DFT results

1. orthorhombic BeSiN2 (Pna21), Se substituting for Be, 25% Se: HSE lattice constant a 5.120 Å, lattice constant b 5.972 Å, lattice constant c 4.868 Å, mean distance from the doped site to its 4 nearest neighbours 2.213 Å, change in volume per atom 12.29 %